DFT results

rev-vdW-DF2//r2SCAN+rVV10 run on CoCp(CO)2 adsorbed on bare GaN(10-10), molecular adsorbate, areal density 1.01 nm⁻² (remark: not checked against measurements) finished: adsorption energy (negative if bound) = -2.50 eV
optB88-vdW//rev-vdW-DF2 run on HCOOH on Me-amd-precovered Ru(10-15) (2.4 Me-amd/nm²), 1.69 nm² cell, Me-amd: N,N'-dimethylacetamidinate (remark: the same calculation in rev-vdW-DF2 missed its lab check on clean surfaces) finished: adsorption energy (negative if bound) = -0.84 eV